When a chlorine dopant on an arsenic site in cubic BAs (space group F-43m, No. 216) (charge +2, no free-carrier scattering) is calculated with r2SCAN + T-matrix and Boltzmann transport (remark: this method missed its lab check on dopants that give free carriers; rough, as it's largely extrapolated to long waves; rough, as an atom is too loosely held to be harmonic), the lattice thermal conductivity at 300 K for a defect concentration of 1 × 10²¹ cm⁻³ is 13.5 W/(m·K).
We ran PBEsol (partly with r2SCAN force constants) + T-matrix and Boltzmann transport on Ir on C's site in C (space group Fd-3m) (charge -1, no free-carrier scattering) (remark: the same calculation in r2SCAN missed its lab check on dopants that give free carriers; rough, as it's largely extrapolated to long waves; from a small supercell, whose images affect the defect strongly; the force constants are rough) and found that its lattice thermal conductivity at 300 K for a defect concentration of 1 × 10²¹ cm⁻³ is 69.9 W/(m·K).
When a tin dopant on a selenium site in Se1 Zn1 (neutral, 2 unpaired electrons, 1e20 defects/cm³) is calculated with r2SCAN + T-matrix and Boltzmann transport (remark: this method missed its lab check; leaves out scattering by the defect's spin or reorientation; rough, as its electronic state depends on the k-points; rough, as a distortion around the defect is nearly unstable), the κL (300 K, defect mass perturbation only) is 17.4 W/(m·K) and the lattice thermal conductivity at 300 K with defect scattering from force-constant changes only is 8.39 W/(m·K).
When a carbon dopant on an oxygen site in rutile GeO2 (charge -1, 1 unpaired electron, no free-carrier scattering, 1e20 defects/cm³, averaged over directions) is calculated with HSE06 (partly with r2SCAN force constants) + T-matrix and Boltzmann transport (remark: the same calculation in r2SCAN missed its lab check on dopants that give free carriers; the defect's scattering is probably a little low; leaves out scattering by the defect's spin or reorientation), the kL (T = 300 K, boundary scattering length 20 nm) is 14.2 W/(m·K), the kL (T = 300 K, boundary scattering length 100 nm) is 25.3 W/(m·K) and the kL (T = 300 K, boundary scattering length 1000 nm) is 38.8 W/(m·K).
When a nickel interstitial defect in In1 P1 (charge +1, 1 unpaired electron, no free-carrier scattering, 1e20 defects/cm³) is calculated with HSE06 (partly with r2SCAN force constants) + T-matrix and Boltzmann transport (remark: the same calculation in r2SCAN missed its lab check on dopants that give free carriers; the defect's scattering is probably a little low; leaves out scattering by the defect's spin or reorientation; from a small supercell, whose images affect the defect strongly), the kL (T = 300 K, boundary scattering length 20 nm) is 3.77 W/(m·K), the kL (T = 300 K, boundary scattering length 100 nm) is 7.99 W/(m·K) and the kL (T = 300 K, boundary scattering length 1000 nm) is 15.2 W/(m·K).
We ran HSE06 (partly with r2SCAN force constants) + T-matrix and Boltzmann transport on a substitutional niobium dopant in Ge (charge +1, Nb relaxed off the site, like an interstitial beside a vacancy, no free-carrier scattering) (remark: the same calculation in r2SCAN missed its lab check on dopants that give free carriers; rough, as its electronic state depends on the k-points; the force constants are rough) and found that its lattice thermal conductivity κL (300 K, 1e17 defects/cm³) is 66.4 W/(m·K), its lattice thermal conductivity at 300 K for a defect concentration of 1 × 10¹⁸ cm⁻³ is 65.1 W/(m·K), its kL (300 K, defect conc. 1e19 cm⁻³) is 56.3 W/(m·K) and its κph (T = 300 K, N_def = 1 × 10²⁰ cm⁻³) is 32.7 W/(m·K).
We ran HSE06 (partly with r2SCAN force constants) + T-matrix and Boltzmann transport on interstitial B in zinc-blende AlP (space group F-43m) (charge +1, no free-carrier scattering, 1e20 defects/cm³) (remark: the same calculation in r2SCAN missed its lab check on dopants that give free carriers; the defect's scattering is probably a little low; from a small supercell, whose images affect the defect strongly) and found that its kL (T = 300 K, boundary scattering length 20 nm) is 10.5 W/(m·K), its kL (T = 300 K, boundary scattering length 100 nm) is 20.2 W/(m·K) and its kL (T = 300 K, boundary scattering length 1000 nm) is 32.4 W/(m·K).
We ran HSE06 (partly with r2SCAN force constants) + T-matrix and Boltzmann transport on interstitial Mg in zinc-blende InAs (space group F-43m) (charge +2, no free-carrier scattering, 1e20 defects/cm³) (remark: the same calculation in r2SCAN missed its lab check on dopants that give free carriers; the defect's scattering is probably a little low) and found that its kL (T = 300 K, boundary scattering length 20 nm) is 2.68 W/(m·K), its kL (T = 300 K, boundary scattering length 100 nm) is 5.59 W/(m·K) and its kL (T = 300 K, boundary scattering length 1000 nm) is 11.8 W/(m·K).
We ran HSE06 (partly with r2SCAN force constants) + T-matrix and Boltzmann transport on a molybdenum dopant on a boron site in cubic BP (neutral, 1 unpaired electron) (remark: the same calculation in r2SCAN missed its lab check; leaves out scattering by the defect's spin or reorientation; rough, as it's largely extrapolated to long waves; rough, as its electronic state depends on the k-points; the force constants are rough) and found that its lattice thermal conductivity at 300 K for a defect concentration of 1 × 10²¹ cm⁻³ is 41.8 W/(m·K).
When a silver dopant on a zinc site in Ga1 In1 O4 Zn1 (space group R3m, No. 160) (ordered model, charge +1, no free-carrier scattering, 1e20 defects/cm³, averaged over directions) is calculated with r2SCAN + T-matrix and Boltzmann transport (remark: this method missed its lab check on dopants that give free carriers; the defect's scattering is probably a little low; the real, disordered material conducts heat much less well), the lattice thermal conductivity at 300 K with defect scattering from force-constant changes only is 19.3 W/(m·K).
When a lead dopant on a gallium site in beta-Ga2O3 (octahedral Ga site, charge +1, no free-carrier scattering, 1e20 defects/cm³, averaged over directions) is calculated with HSE06 (partly with r2SCAN force constants) + T-matrix and Boltzmann transport (remark: the same calculation in r2SCAN missed its lab check on dopants that give free carriers), the κL (300 K, defect mass perturbation only) is 13.3 W/(m·K).
When a hydrogen dopant on a nitrogen site in beta-Si3N4 (space group P6_3/m, No. 176) (2c (on the threefold axis) N site, charge -2, H relaxed off the site, like an interstitial beside a vacancy, no free-carrier scattering, 1e20 defects/cm³, averaged over directions) is calculated with PBEsol (partly with r2SCAN force constants) + T-matrix and Boltzmann transport (remark: the same calculation in r2SCAN missed its lab check on dopants that give free carriers; the defect's scattering is probably a little low; this method makes the pure crystal's conductivity far too high; rough, as an atom is too loosely held to be harmonic), the lattice thermal conductivity at 300 K with defect scattering from force-constant changes only is 68.7 W/(m·K).
When a manganese dopant on a gallium site in Ga1 N1 (charge +2, 2 unpaired electrons, no free-carrier scattering, 1e20 defects/cm³, averaged over directions) is calculated with HSE06 (partly with r2SCAN force constants) + T-matrix and Boltzmann transport (remark: the same calculation in r2SCAN missed its lab check on dopants that give free carriers; the defect's scattering is probably a little low; leaves out scattering by the defect's spin or reorientation; the change in the bonds probably reaches beyond the atoms calculated; from a small supercell, whose images affect the defect strongly), the kL (T = 300 K, boundary scattering length 20 nm) is 17.1 W/(m·K), the kL (T = 300 K, boundary scattering length 100 nm) is 39.5 W/(m·K) and the kL (T = 300 K, boundary scattering length 1000 nm) is 84.1 W/(m·K).
We ran HSE06 (partly with r2SCAN force constants) + T-matrix and Boltzmann transport on an iron dopant on a carbon site in 3C-SiC (space group F-43m, No. 216) (charge +3, 3 unpaired electrons, Fe relaxed off the site, like an interstitial beside a vacancy, no free-carrier scattering, 1e20 defects/cm³) (remark: the same calculation in r2SCAN missed its lab check on dopants that give free carriers; the defect's scattering is probably a little low; leaves out scattering by the defect's spin or reorientation; may not be converged in the phonon mesh; from a small supercell, whose images affect the defect strongly) and found that its kL (T = 300 K, boundary scattering length 20 nm) is 25.9 W/(m·K), its kL (T = 300 K, boundary scattering length 100 nm) is 48.1 W/(m·K) and its kL (T = 300 K, boundary scattering length 1000 nm) is 73.1 W/(m·K).
When an arsenic dopant on a hafnium site in baddeleyite-type HfO2 (charge +1, no free-carrier scattering, 1e20 defects/cm³, averaged over directions) is calculated with PBEsol (partly with r2SCAN force constants) + T-matrix and Boltzmann transport (remark: the same calculation in r2SCAN missed its lab check on dopants that give free carriers; the defect's scattering is probably a little low; the host's anharmonic force constants fit less well than usual), the lattice thermal conductivity at 300 K with defect scattering from force-constant changes only is 11.3 W/(m·K).
We ran r2SCAN + T-matrix and Boltzmann transport on a carbon interstitial defect in sapphire (Al2O3) (charge -2, no free-carrier scattering, 1e20 defects/cm³, averaged over directions) (remark: this method missed its lab check on dopants that give free carriers; the defect's scattering is probably a little low) and found that its κ_lat at 300 K with defect-induced IFC changes alone (defect mass set to zero) is 27.8 W/(m·K).
We ran HSE06 (partly with r2SCAN force constants) + T-matrix and Boltzmann transport on B on In's site in wurtzite InN (space group P63mc) (charge +1, 1 unpaired electron, B relaxed off the site, no free-carrier scattering, 1e20 defects/cm³, averaged over directions) (remark: the same calculation in r2SCAN missed its lab check on dopants that give free carriers; the defect's scattering is probably a little low; leaves out scattering by the defect's spin or reorientation; from a small supercell, whose images affect the defect strongly) and found that its lattice thermal conductivity at 300 K with defect scattering from force-constant changes only is 52.7 W/(m·K).
We ran r2SCAN + T-matrix and Boltzmann transport on an iron dopant on an aluminum site in Al1 N1 (charge +2, 3 unpaired electrons, no free-carrier scattering, 1e20 defects/cm³, averaged over directions) (remark: this method missed its lab check on dopants that give free carriers; the defect's scattering is probably a little low; leaves out scattering by the defect's spin or reorientation; rough, as its electronic state depends on the k-points; the force constants are rough) and found that its kL (T = 300 K, boundary scattering length 20 nm) is 25.8 W/(m·K), its kL (T = 300 K, boundary scattering length 100 nm) is 48.2 W/(m·K) and its kL (T = 300 K, boundary scattering length 1000 nm) is 74.9 W/(m·K).
We ran HSE06 (partly with r2SCAN force constants) + T-matrix and Boltzmann transport on a ruthenium interstitial defect in Si (neutral, 2 unpaired electrons, 1e20 defects/cm³) (remark: the same calculation in r2SCAN missed its lab check; leaves out scattering by the defect's spin or reorientation; from a small supercell, whose images affect the defect strongly) and found that its κ_lat at 300 K with defect-induced IFC changes alone (defect mass set to zero) is 137 W/(m·K).
When a palladium dopant on a magnesium site in Mg1 O1 (charge +2, no free-carrier scattering, 1e20 defects/cm³) is calculated with PBEsol (partly with r2SCAN force constants) + T-matrix and Boltzmann transport (remark: the same calculation in r2SCAN missed its lab check on dopants that give free carriers), the κL (300 K, defect mass perturbation only) is 44.3 W/(m·K).
We ran PBEsol (partly with r2SCAN force constants) + T-matrix and Boltzmann transport on interstitial Mg in BN (space group F-43m) (neutral, 1e20 defects/cm³) (remark: the same calculation in r2SCAN missed its lab check; from a small supercell, whose images affect the defect strongly) and found that its κ_lat at 300 K with defect-induced IFC changes alone (defect mass set to zero) is 282 W/(m·K).
When a hydrogen interstitial defect in Al1 Sb1 (charge +1, no free-carrier scattering, 1e20 defects/cm³) is calculated with r2SCAN + T-matrix and Boltzmann transport (remark: this method missed its lab check on dopants that give free carriers; the defect's scattering is probably a little low; rough, as an atom is too loosely held to be harmonic), the κ_lat at 300 K with defect-induced IFC changes alone (defect mass set to zero) is 38.6 W/(m·K).
When Rh on Ge's site in zinc-blende GeSi (space group F-43m) (ordered model, neutral, 1 unpaired electron) is calculated with r2SCAN + T-matrix and Boltzmann transport (remark: this method missed its lab check; leaves out scattering by the defect's spin or reorientation; rough, as its electronic state depends on the k-points; the real, disordered material conducts heat much less well), the lattice thermal conductivity κL (300 K, 1e17 defects/cm³) is 125 W/(m·K), the lattice thermal conductivity at 300 K for a defect concentration of 1 × 10¹⁸ cm⁻³ is 110 W/(m·K), the kL (300 K, defect conc. 1e19 cm⁻³) is 75.2 W/(m·K), the κph (T = 300 K, N_def = 1 × 10²⁰ cm⁻³) is 31.4 W/(m·K) and the lattice thermal conductivity at 300 K for a defect concentration of 1 × 10²¹ cm⁻³ is 9.04 W/(m·K).
We ran PBEsol (partly with r2SCAN force constants) + T-matrix and Boltzmann transport on a chromium dopant on a gallium site in Ga1 P1 (charge -1, 4 unpaired electrons, no free-carrier scattering, 1e20 defects/cm³) (remark: the same calculation in r2SCAN missed its lab check on dopants that give free carriers; leaves out scattering by the defect's spin or reorientation; rough, as its electronic state depends on the k-points; sensitive to a small gap between the defect's levels) and found that its κL (300 K, defect mass perturbation only) is 88.1 W/(m·K).
When Be on Sn's site in rutile SnO2 (space group P42/mnm) (charge -2, Be relaxed off the site, no free-carrier scattering, 1e20 defects/cm³, averaged over directions) is calculated with HSE06 (partly with r2SCAN force constants) + T-matrix and Boltzmann transport (remark: the same calculation in r2SCAN missed its lab check on dopants that give free carriers; the defect's scattering is probably a little low), the kL (T = 300 K, boundary scattering length 20 nm) is 9.17 W/(m·K), the kL (T = 300 K, boundary scattering length 100 nm) is 14.7 W/(m·K) and the kL (T = 300 K, boundary scattering length 1000 nm) is 21.6 W/(m·K).
We ran PBEsol (partly with r2SCAN force constants) + T-matrix and Boltzmann transport on a scandium dopant on an indium site in c-In2O3 (C2-symmetric In site, charge +2, no free-carrier scattering, 1e20 defects/cm³) (remark: the same calculation in r2SCAN missed its lab check on dopants that give free carriers) and found that its κL (300 K, defect mass perturbation only) is 12.4 W/(m·K).
We ran r2SCAN + T-matrix and Boltzmann transport on a germanium dopant on a tellurium site in Te1 Zn1 (charge -2, no free-carrier scattering, 1e20 defects/cm³) (remark: this method missed its lab check on dopants that give free carriers; the defect's scattering is probably a little low; the change in the bonds probably reaches beyond the atoms calculated) and found that its lattice thermal conductivity at 300 K with defect scattering from force-constant changes only is 14.8 W/(m·K).
We ran r2SCAN + T-matrix and Boltzmann transport on a hafnium dopant on a gallium site in Ga1 Sb1 (charge +1, no free-carrier scattering, 1e20 defects/cm³) (remark: this method missed its lab check on dopants that give free carriers; the defect's scattering is probably a little low) and found that its lattice thermal conductivity at 300 K with defect scattering from force-constant changes only is 16.8 W/(m·K).
We ran PBEsol (partly with r2SCAN force constants) + T-matrix and Boltzmann transport on a germanium dopant on a zirconium site in m-ZrO2 (neutral, 1e20 defects/cm³, axes a < b < c) (remark: the same calculation in r2SCAN missed its lab check; the host's anharmonic force constants fit less well than usual) and found that its lattice thermal conductivity along the a axis at 300 K is 9.56 W/(m·K), its κph (∥ b, T = 300 K) is 11.2 W/(m·K) and its lattice thermal conductivity κL along c* at 300 K is 8.52 W/(m·K).